Compound	Symmetry	Method	Density of states within about 0.2 eV of the Fermi level [states/eV per atom]	Mean Fermi velocity [10⁵ m/s]
WIr3	Pm-3m	MS-B86bl	0.658	4.776